First-principles data

compound & case & method & remark & transition-state Ir–O bond length for the bond being broken [Å] & imaginary frequency of the transition state (magnitude, rigid slab) [cm^-1] & q_Bader(ads) at the TS [e] & zero-point energy correction to the forward activation energy [eV] \\
\hline
step Ir(acac)(CO)2* → Ir(CO)2* + acac* on an Ir(111) slab carrying 5.0 preadsorbed C2H5 per nm² & 1.61 nm² cell, acac: acetylacetonate & rev-vdW-DF2 & DFT didn't follow the whole path & 2.67 & 44 & -0.54 & -0.02 \\